DFT results

* TiNbMoGa [P4mm, #99]: r²SCAN colour CIELAB (L*) 81, colour CIELAB (a*) 0.00, colour CIELAB (b*) 0.00, colour CIELAB (C*) 1